Task: estimate the PBEsol result for YbAl2Si2 (#164).
Answer: formation energy -0.36 eV atom⁻¹

Task: estimate the HSE06 result for Mg2La3Pt2AuIn (Amm2) (remark: doubtful: it includes the strain energy of another functional's geometry).
Answer: formation energy -0.95 eV atom⁻¹